Computed values

Crystal  Space group  Case  Functional  Remark  Result  experimental value
Zn2Mg2S3Te  Amm2, #38  under uniaxial strain of -2.4% in the [010] direction  r²SCAN  -  lattice constant a 4.014 Å; b-axis length 7.928 Å; cell length c 11.65 Å; calculated density 3.611 g cm⁻³; avg. NN distance rNN 2.417 Å; distance from zinc to the closest atom in its first coordination shell 2.360 Å  -
SrLaCuGa  F-43m  -  GGA-PBEsol  -  mean atomic volume 25.3 Å^3/atom  -
barium rhodium aluminum silicide (BaRhAl4Si2)  P4/mmm, #123  -  HSE  without LO-TO splitting  highest optical phonon frequency at Γ 417 1/cm  -
cesium rubidium palladium hydride (CsRbPdH4)  P-4n2, #118  -  r²SCAN  -  max. Γ phonon freq. (computed cell) 1870 1/cm; enthalpy of mixing ΔH_mix from the P42/mnm end members Cs2PdH4 and Rb2PdH4 6.993 meV atom⁻¹  -
In2Ba3O5Se  P4/mmm, #123  -  GW (G0W0 from HSE06)  -  calculated Eg^dir 2.320 eV  -
wurtzite CdS  P63mc, #186  -  GGA-PBEsol  -  calculated band gap 1.08 eV  band gap = 2.4 eV (bulk)
N2Se3O2  C2/c  -  rVV10  -  calculated Eg^dir 0.416 eV  -
NaRbTeI6  P312, #149  -  GGA-PBEsol  -  elastic stiffness c33 5.95 GPa; elastic stiffness c44 3.95 GPa  -
LaInS2  Amm2  -  r²SCAN  -  formation enthalpy -1.68 eV per atom  -
intermetallic LiZrPdGa  I-4m2, #119  -  r2SCAN+D3(BJ)-ATM  doubtful  static εr 25.8  -
intermetallic Au5Sn  C2, #5  -  PET-OMAD-S (machine-learned potential)  without LO-TO splitting  highest optical phonon frequency at Γ 140 1/cm  -
PbHgCuAgTe4  I-4, #82  -  r²SCAN  -  mean atomic volume 32.9 Å^3/atom  -
K2HOCl  P21/m, #11  under uniaxial strain of +1% in the [001] direction  r²SCAN  -  calculated Eg^dir 4.481 eV  -
Hf3ZrN  Pm-3m  -  r²SCAN  -  density of states within about 0.2 eV of the Fermi energy 0.830 states/eV per atom; isotropic shear modulus μ (Hill approximation) 80.80 GPa; Young's modulus E in the Hill approximation 205.5 GPa; elastic stiffness c11 227.5 GPa; elastic stiffness c12 111.1 GPa; elastic stiffness c44 100.6 GPa  -
titanium oxide (TiO2)  Pna21, #33  under uniaxial strain of +2% in the [010] direction  r²SCAN  -  frequency of the lowest Γ-point optical mode (negative values denote imaginary frequencies) 27.15 1/cm; ⟨ε∞⟩ 2.989; directionally averaged long-wavelength refractive index 1.729  unstrained TiO2 (anatase, I41/amd): refractive index = 2.5; unstrained TiO2 (rutile, P42/mnm): electronic permittivity = 7 (single crystal, direction not clearly stated)
W3Mo  Pmm2  -  DFT-LDA  doubtful  density of states within about 0.2 eV of the Fermi energy 0.370 states/eV per atom  -